We ran r2SCAN+rVV10 on the 237Np Mössbauer spectrum of TlRhNpSe3 (space group Cmcm, #63) and found that its Np isomer shift δ (vs. NpAl2) is 4 mm/s.